| Crystal | Symmetry | System | Method | Result |
|---|---|---|---|---|
| Ir4 Rh1 | I4/m | isolated Cu impurity | r2SCAN | solution energy of Cu 0.40 eV; Cu solution enthalpy at saturation 0.40 eV; misfit volume of Cu -1.5 Å3; solution enthalpy difference (at saturation minus from the element) 0.00 eV |
| HfPd2Ag2 | Cmmm | (151) surface | PBEsol | workfunction 4.61 eV |
| FePt2 | I4/mmm | (102) surface | r2SCAN | surface energy 1.96 J/m2 |
| Ca2BiI | R-3m | - | r2SCAN+rVV10 | average volume per atom 35.1 Å3/atom |
| Ba4 Nb12 O19 | Pmmm | - | r2SCAN | compression modulus 195 GPa |
| Li5Ag3Be4F16·4H2O | P1 | - | r2SCAN | shear elastic modulus 11 GPa; modulus of elasticity 29 GPa |
| Rb2 Se14 Zn13 | P-4m2 | - | r2SCAN+rVV10 | net spin moment 0.00 Bohr magnetons per atom |
| Co1 Mn1 Pt1 Sn1 | Pmmn | - | r2SCAN | net spin moment 1.37 Bohr magnetons per atom |